With r²SCAN, we obtain for an O atom (bonded to 1 Ga and 3 Zn; 3.10 Å from the defect) at an O vacancy (charge +2; the missing O was bonded to 1 In and 2 Zn; nearest metals In at 2.3 Å, Zn at 2.6 Å, Zn at 2.9 Å, Zn at 2.9 Å and Zn at 3.1 Å) in amorphous In-Ga-Zn oxide (In:Ga:Zn = 1:3:6) (remark: such values missed their lab check; a learned potential made the glass) a nuclear quadrupole coupling constant C_Q of ¹⁷O of 0.59 MHz and an EFG asymmetry parameter η of 0.58. Calculations on an O atom (bonded to 2 In and 2 Zn; 3.25 Å from the defect) at an O vacancy holding two H (charge 0; as two H on metals; the missing O was bonded to 2 In and 2 Zn; nearest metals Zn at 2.1 Å, Zn at 2.2 Å, In at 2.2 Å, In at 2.5 Å and Zn at 3.5 Å) in amorphous In-Ga-Zn-O (In:Ga:Zn = 1:1:2) with LAK on r²SCAN geometries (remark: such values missed their lab check; a learned potential made the glass) yield a nuclear quadrupole coupling constant C_Q of ¹⁷O of -1.16 MHz. Calculations on an O atom (bonded to 3 In and 1 Zn at 2.05 to 2.45 Å) in amorphous In-Ga-Zn-O (In:Ga:Zn = 3:1:2) (sample 2, generated by quenching, no defect introduced) with LAK on r²SCAN geometries (remark: such values missed their lab check; a learned potential made the glass) yield a nuclear quadrupole coupling constant C_Q of ¹⁷O of -2.37 MHz. Calculations on an O atom (bonded to 2 In and 1 Ga at 1.82 to 2.16 Å) in amorphous InGaZnO4 of low density (4.75 g/cm³) (defect-free, quenched sample 2) with r²SCAN (remark: such values missed their lab check; a learned potential made the glass) yield a nuclear quadrupole coupling constant C_Q of ¹⁷O of 5.24 MHz and an EFG asymmetry parameter η of 0.66. Calculations on an O atom (bonded to 2 In and 1 Ga; 3.23 Å from the defect) at an O vacancy holding one H (charge +1; as H on metal; the missing O was bonded to 2 In and 1 Ga; nearest metals Ga at 1.7 Å, In at 2.2 Å, In at 2.3 Å, Zn at 2.7 Å and Zn at 3.5 Å) in amorphous In-Ga-Zn-O (In:Ga:Zn = 4:2:3) with HSE06 on r²SCAN geometries (remark: such values missed their lab check; a learned potential made the glass) yield a nuclear quadrupole coupling constant C_Q of ¹⁷O of 5.68 MHz. With LAK on r²SCAN geometries, we obtain for an O atom (bonded to 4 Zn; 3.90 Å from the defect) at interstitial H (charge +1; as a hydroxyl; nearest metals Zn at 2.4 Å, Zn at 2.4 Å, Zn at 2.5 Å, Zn at 2.7 Å and Zn at 2.8 Å) in amorphous In-Ga-Zn-O (In:Ga:Zn = 1:1:4) (remark: such values missed their lab check; a learned potential made the glass) a nuclear quadrupole coupling constant C_Q of ¹⁷O of 2.57 MHz. With LAK on r²SCAN geometries, we obtain for an O atom (bonded to 4 In; 3.57 Å from the defect) at an O vacancy holding one H (charge +1; as H on metal; the missing O was bonded to 3 In; nearest metals In at 2.1 Å, In at 2.3 Å, In at 2.4 Å, In at 2.9 Å and Zn at 3.2 Å) in amorphous In-Ga-Zn-O (In:Ga:Zn = 10:1:1) (remark: such values missed their lab check; a learned potential made the glass) a nuclear quadrupole coupling constant C_Q of ¹⁷O of 1.42 MHz. With HSE06 on r²SCAN geometries, we obtain for an O atom (bonded to 1 In, 1 Ga and 1 Zn; 3.94 Å from the defect) at an O vacancy holding one H (charge +1; as H on metal; the missing O was bonded to 2 In, 1 Ga and 1 Zn; nearest metals In at 2.1 Å, Zn at 2.2 Å, In at 2.2 Å, Ga at 2.5 Å and Zn at 3.0 Å) in amorphous In-Ga-Zn-O (In:Ga:Zn = 2:1:1) (remark: such values missed their lab check; a learned potential made the glass) a nuclear quadrupole coupling constant C_Q of ¹⁷O of 3.46 MHz. With HSE06 on r²SCAN geometries, we obtain for an O atom (bonded to 3 Ga; 2.86 Å from the defect) at an O vacancy holding one H (charge +1; as H on metal; the missing O was bonded to 3 Ga; nearest metals Ga at 1.8 Å, Ga at 1.8 Å, Ga at 2.2 Å, Ga at 3.5 Å and Ga at 3.9 Å) in In-Ga-O in the amorphous phase (In:Ga at. ratio 1:5) (remark: such values missed their lab check; a learned potential made the glass) a nuclear quadrupole coupling constant C_Q of ¹⁷O of 5.11 MHz. With r²SCAN, we obtain for an O atom (bonded to 1 In and 2 Ga; 2.64 Å from the defect) at an O vacancy holding two H (charge 0; as two H on metals; the missing O was bonded to 1 In and 2 Ga; nearest metals Ga at 1.9 Å, Ga at 2.0 Å, In at 2.2 Å, In at 3.5 Å and Ga at 3.7 Å) in In-Ga-O in the amorphous phase (In:Ga at. ratio 1:1) (remark: such values missed their lab check; a learned potential made the glass) a nuclear quadrupole coupling constant C_Q of ¹⁷O of 4.22 MHz and an EFG asymmetry parameter η of 0.20. With r²SCAN, we obtain for an O atom (bonded to 1 In, 1 Ga and 1 Zn; 3.44 Å from the defect) at interstitial H (charge -1; as H on metal; nearest metals In at 1.8 Å, Ga at 1.9 Å, Zn at 3.3 Å, In at 3.4 Å and In at 3.4 Å) in amorphous In-Ga-Zn oxide (In:Ga:Zn = 2:2:1) (remark: such values missed their lab check; a learned potential made the glass; usually not the lowest form at this charge; includes a lasting rearrangement of the glass) a nuclear quadrupole coupling constant C_Q of ¹⁷O of 5.19 MHz and an EFG asymmetry parameter η of 0.73. With r²SCAN with semicore states, we obtain for an O atom (bonded to 3 In and 1 Zn at 2.06 to 2.43 Å) in amorphous In-Ga-Zn-O (In:Ga:Zn = 2:1:3) (sample 1, generated by quenching, no defect introduced) (remark: such values missed their lab check; a learned potential made the glass) a nuclear quadrupole coupling constant C_Q of ¹⁷O of 5.19 MHz. Calculations on an O atom (bonded to 1 In and 3 Zn at 1.99 to 2.15 Å) in In-Zn-O in the amorphous phase (In:Zn at. ratio 1:2) (sample 2, generated by quenching, no defect introduced) with LAK on r²SCAN geometries (remark: such values missed their lab check; a learned potential made the glass) yield a nuclear quadrupole coupling constant C_Q of ¹⁷O of 2.61 MHz. Calculations on an O atom (bonded to 4 In at 2.02 to 2.54 Å) in amorphous In-Ga-Zn-O (In:Ga:Zn = 3:1:1) (sample 3, generated by quenching, no defect introduced) with LAK on r²SCAN geometries (remark: such values missed their lab check; a learned potential made the glass) yield a nuclear quadrupole coupling constant C_Q of ¹⁷O of 3.56 MHz. With HSE06 on r²SCAN geometries, we obtain for an O atom (bonded to 2 In and 1 Zn; 3.66 Å from the defect) at an O vacancy (charge +2; the missing O was bonded to 2 In and 2 Zn; nearest metals In at 2.2 Å, Zn at 2.2 Å, Zn at 2.2 Å, In at 2.3 Å and Zn at 3.6 Å) in amorphous In-Ga-Zn oxide (In:Ga:Zn = 5:1:6) (remark: such values missed their lab check; a learned potential made the glass; includes a lasting rearrangement of the glass; the sign means little, as η is near 1) a nuclear quadrupole coupling constant C_Q of ¹⁷O of 3.52 MHz. Calculations on an O atom (bonded to 3 Ga; 2.82 Å from the defect) at an O vacancy holding one H (charge -1; as H on metal; the missing O was bonded to 4 Ga; nearest metals Ga at 1.2 Å, Ga at 1.5 Å, Ga at 3.2 Å, Ga at 3.4 Å and Ga at 3.4 Å) in Ga2O3 in the amorphous phase with r²SCAN (remark: such values missed their lab check; a learned potential made the glass; metals trap two of the electrons, and in HSE06 such forms are almost never as stable as charge +1) yield a nuclear quadrupole coupling constant C_Q of ¹⁷O of 5.66 MHz and an EFG asymmetry parameter η of 0.28. With r²SCAN, we obtain for an O atom (bonded to 4 In; 3.77 Å from the defect) at an O vacancy (charge +2; the missing O was bonded to 3 In and 1 Zn; nearest metals Zn at 2.1 Å, In at 2.4 Å, In at 2.6 Å, In at 2.7 Å and Zn at 2.8 Å) in In-Zn-O in the amorphous phase (In:Zn at. ratio 1:1) (remark: such values missed their lab check; a learned potential made the glass) a nuclear quadrupole coupling constant C_Q of ¹⁷O of 1.97 MHz and an EFG asymmetry parameter η of 0.64. With r²SCAN, we obtain for an O atom (bonded to 2 In and 1 Ga; to 2 In, 1 Ga and 1 Zn without the defect; 2.99 Å from the defect) at an O vacancy (charge +2; the missing O was bonded to 3 In; nearest metals In at 2.5 Å, In at 2.5 Å, In at 2.5 Å, In at 3.3 Å and Zn at 3.4 Å) in amorphous In-Ga-Zn oxide (In:Ga:Zn = 2:1:2) (remark: such values missed their lab check; a learned potential made the glass; includes a lasting rearrangement of the glass) a nuclear quadrupole coupling constant C_Q of ¹⁷O of 4.41 MHz and an EFG asymmetry parameter η of 0.74. Calculations on an O atom (bonded to 1 In and 2 Ga; 3.28 Å from the defect) at an O vacancy (charge 0; the missing O was bonded to 2 In and 1 Ga; nearest metals In at 1.5 Å, In at 1.8 Å, Ga at 1.9 Å, Ga at 3.5 Å and In at 3.6 Å) in In-Ga-O in the amorphous phase (In:Ga at. ratio 2:1) with LAK on r²SCAN geometries (remark: such values missed their lab check; a learned potential made the glass) yield a nuclear quadrupole coupling constant C_Q of ¹⁷O of 5.28 MHz. Calculations on an O atom (bonded to 3 Ga; 2.62 Å from the defect) at interstitial H (charge -1; as a hydroxyl; nearest metals Ga at 2.3 Å, Zn at 2.8 Å, Ga at 3.0 Å, Ga at 3.1 Å and Ga at 3.1 Å) in Ga-Zn-O in the amorphous phase (Ga:Zn at. ratio 5:1) with r²SCAN (remark: such values missed their lab check; a learned potential made the glass; metals trap two of the electrons, and in HSE06 such forms are almost never as stable as charge +1) yield a nuclear quadrupole coupling constant C_Q of ¹⁷O of 5.10 MHz and an EFG asymmetry parameter η of 0.79. Calculations on an O atom (bonded to 3 In; 3.60 Å from the defect) at an O vacancy holding two H (charge 0; as two H on metals; the missing O was bonded to 4 In; nearest metals In at 2.1 Å, In at 2.4 Å, In at 2.7 Å, In at 2.8 Å and In at 3.5 Å) in In2O3 in the amorphous phase with r²SCAN (remark: such values missed their lab check; a learned potential made the glass; includes a lasting rearrangement of the glass) yield a nuclear quadrupole coupling constant C_Q of ¹⁷O of 5.82 MHz and an EFG asymmetry parameter η of 0.29. With LAK on r²SCAN geometries, we obtain for an O atom (bonded to 1 In and 2 Ga; 3.50 Å from the defect) at interstitial H (charge -1; as a hydroxyl; nearest metals Zn at 2.5 Å, Zn at 2.5 Å, Zn at 2.5 Å, Ga at 3.2 Å and Ga at 3.2 Å) in amorphous In-Ga-Zn-O (In:Ga:Zn = 1:2:1) (remark: such values missed their lab check; a learned potential made the glass; metals trap two of the electrons, and in HSE06 such forms are almost never as stable as charge +1; includes a lasting rearrangement of the glass) a nuclear quadrupole coupling constant C_Q of ¹⁷O of 6.07 MHz. With LAK on r²SCAN geometries, we obtain for an O atom (bonded to 1 In and 3 Zn; 3.61 Å from the defect) at interstitial H (charge -1; as a hydroxyl; nearest metals Zn at 2.5 Å, Zn at 2.6 Å, In at 2.6 Å, In at 2.6 Å and In at 2.8 Å) in amorphous In-Zn oxide (In:Zn = 2:1) (remark: such values missed their lab check; a learned potential made the glass; it may ionize in a larger cell; metals trap two of the electrons, and in HSE06 such forms are almost never as stable as charge +1; includes a lasting rearrangement of the glass; the sign means little, as η is near 1) a nuclear quadrupole coupling constant C_Q of ¹⁷O of 1.61 MHz. With LAK on r²SCAN geometries, we obtain for an O atom (neighbours Zn at 1.95 Å (which has 4 O), Zn at 1.98 Å (4 O), In at 2.19 Å (6 O), Zn at 2.30 Å (4 O); 2.65 Å from the defect) at interstitial H (charge -1; as H on metal; nearest metals Zn at 1.6 Å, Zn at 1.8 Å, Zn at 1.8 Å, Zn at 2.5 Å and Zn at 3.3 Å) in amorphous In-Zn oxide (In:Zn = 1:3) (remark: such values missed their lab check; a learned potential made the glass; usually not the lowest form at this charge) a nuclear quadrupole coupling constant C_Q of ¹⁷O of 3.92 MHz and an EFG asymmetry parameter η of 0.82. With r²SCAN, we obtain for an O atom (bonded to 1 In and 2 Ga; 2.71 Å from the defect) at an O vacancy holding one H (charge +1; as H on metal; the missing O was bonded to 4 Ga; nearest metals Ga at 1.8 Å, Ga at 2.0 Å, Ga at 2.2 Å, Ga at 2.2 Å and Ga at 3.3 Å) in amorphous In-Ga oxide (In:Ga = 1:2) (remark: such values missed their lab check; a learned potential made the glass) a nuclear quadrupole coupling constant C_Q of ¹⁷O of 4.88 MHz and an EFG asymmetry parameter η of 0.58. With LAK on r²SCAN geometries, we obtain for an O atom (bonded to 2 Ga and 1 Zn at 1.88 to 2.03 Å) in Ga-Zn-O in the amorphous phase (Ga:Zn at. ratio 1:2) (sample 2, generated by quenching, no defect introduced) (remark: such values missed their lab check; a learned potential made the glass) a nuclear quadrupole coupling constant C_Q of ¹⁷O of 5.42 MHz. Calculations on an O atom (bonded to 1 In and 2 Ga at 1.81 to 2.31 Å) in In-Ga-O in the amorphous phase (In:Ga at. ratio 3:1) (sample 3, generated by quenching, no defect introduced) with r²SCAN with semicore states (remark: such values missed their lab check; a learned potential made the glass) yield a nuclear quadrupole coupling constant C_Q of ¹⁷O of 6.09 MHz. With HSE06 on r²SCAN geometries, we obtain for an O atom (bonded to 2 In and 1 Ga; 3.81 Å from the defect) at an O vacancy holding one H (charge +1; as H on metal; the missing O was bonded to 1 In and 2 Ga; nearest metals Ga at 1.9 Å, Ga at 1.9 Å, In at 2.7 Å, Zn at 3.4 Å and In at 3.5 Å) in amorphous In-Ga-Zn-O (In:Ga:Zn = 1:3:2) (remark: such values missed their lab check; a learned potential made the glass) a nuclear quadrupole coupling constant C_Q of ¹⁷O of 6.13 MHz. Calculations on an O atom (bonded to 3 In and 1 Ga at 1.92 to 2.18 Å) in amorphous In-Ga-Zn-O (In:Ga:Zn = 3:2:1) (sample 1, generated by quenching, no defect introduced) with r²SCAN (remark: such values missed their lab check; a learned potential made the glass) yield a nuclear quadrupole coupling constant C_Q of ¹⁷O of 2.20 MHz and an EFG asymmetry parameter η of 0.62.